[PBEsol] orthorhombic NbVO₄ in Cmcm, No. 63 (remark: doubtful: two programs disagree under PBEsol): mixing energy relative to VO₂ and NbO₂ in the Cmcm structure = -44.8 meV atom⁻¹